Simulation summary

Q: What does r2SCAN+rVV10 on rescaled rev-vdW-DF2 geometries give for subsurface interstitial O under the Ni/Si-terminated NiSi(010) surface (axes b < a < c, the most weakly bound atom of an adsorbed layer of 5.2 O atoms/nm² (3 per cell), with the others left on the surface, most stable site 2.15 to 4.3 Å deep) (remark: the same calculation in rev-vdW-DF2 missed its lab check on pure metals; metastable, as a structure with a displaced host atom lies lower)?
A: The energy relative to adsorbed O is 3.29 eV.

Task: estimate the r2SCAN+rVV10 on rescaled rev-vdW-DF2 geometries result for O absorbed interstitially just beneath the TiSi(210) surface with Si/Ti termination (axes b < c < a, the most weakly bound atom of an adsorbed layer of 5.1 O atoms/nm² (5 per cell), with the others left on the surface, most stable site 2.15 to 4.3 Å deep) (remark: the same calculation in rev-vdW-DF2 missed its lab check on pure metals).
Answer: energy relative to adsorbed O 2.14 eV

Task: estimate the RPBE on rescaled rev-vdW-DF2 geometries result for an interstitial O atom beneath the ZrSi2(021) surface with Si termination (axes c < a < b, the most weakly bound atom of an adsorbed layer of 4.9 O atoms/nm² (3 per cell), with the others left on the surface, most stable site 2.58 to 5.16 Å deep) (remark: the same calculation in rev-vdW-DF2 missed its lab check on pure metals).
Answer: energy relative to adsorbed O 1.95 eV

Task: estimate the r2SCAN+rVV10 on rescaled rev-vdW-DF2 geometries result for subsurface oxygen occupying an interstitial position in Ru(10-10) (4.3 O/nm² adlayer (3 per cell), weakest-bound atom placed in its most stable position at most 2.15 Å beneath the surface, all others adsorbed) (remark: the same calculation in rev-vdW-DF2 missed its lab check on pure metals).
Answer: energy relative to adsorbed O 3.37 eV